First-principles data

Calculations on the (001) perovskite TiYO3 surface (space group Pnma) (film thickness 7.8 Å) with LDA yield a workfunction of 3.28 eV.
Calculations on the (001) face of aluminium (Al) (space group Fm-3m) (film thickness 8.1 Å) with RPBE yield a specific surface energy of 0.91 J m-2. Measurements on Al (Fm-3m) find a mean surface energy of 1.14 J/m² (at 23-32% of melting temperature, possibly oxidized surface, void annealing).